## InGaZnO4 in a low-density amorphous state at 5.53 g/cm³, Ga atom (bonded to 4 O; 3.89 Å from the defect) at an O vacancy holding one H (charge -1; as H on metal; the missing O was bonded to 1 Ga and 3 Zn; nearest metals Zn at 2.0 Å, Ga at 2.2 Å, Zn at 2.5 Å, Zn at 2.5 Å and Zn at 2.7 Å)
r²SCAN results
remark: such values missed their lab check; a learned potential made the glass; it may ionize in a larger cell; metals trap two of the electrons, and in HSE06 such forms are almost never as stable as charge +1
⁷¹Ga quadrupole coupling C_Q (eQV_zz/h): 12.3 MHz
EFG asymmetry parameter η: 0.81

## Ga2O3 (amorphous), Ga atom (neighbours O at 1.90, 1.90, 1.92 and 1.98 Å; H at 1.67 Å; nearest metal Ga at 2.74 Å; 1.67 Å from the defect) at an O vacancy holding two H (charge 0; as two H on metals; the missing O was bonded to 4 Ga; nearest metals Ga at 1.8 Å, Ga at 2.1 Å, Ga at 2.2 Å, Ga at 2.3 Å and Ga at 3.2 Å)
LAK on r2SCAN geometries results
remark: such values missed their lab check; a learned potential made the glass
⁷¹Ga quadrupole coupling C_Q (eQV_zz/h): 12.2 MHz
EFG asymmetry parameter η: 0.51